## LaSbO4 (C2/c)
optB88-vdW results
average electron effective mass: 0.43 m0

## trigonal magnesium iodide (P3m1), two-dimensional structure, 1 ML
r2SCAN+D3(BJ)+SOC results
average electron effective mass: 0.40 m0

## monoclinic O3 Pb1 Ru1 (P2<sub>1</sub>/m)
SCAN+rVV10 results
average electron effective mass: 2.87 m0

## CdSnAt4 (P21/m)
rVV10 results
average electron effective mass: 0.23 m0

## BeZn4S5 (R3m)
HSE06 results
average electron effective mass: 0.22 m0

## monoclinic ordered SnS<sub>0.25</sub>Se<sub>1.75</sub> (Cm)
HSE03 results
remark: doubtful
average electron effective mass: 0.33 m0

## monoclinic Br2 Cd1 I4 In1 Rb1 (C2)
HSE06 results
average electron effective mass: 0.56 m0

## rhombohedral Cu1 Lu1 O2 (R-3m)
r2SCAN+rVV10 results
average electron effective mass: 0.68 m0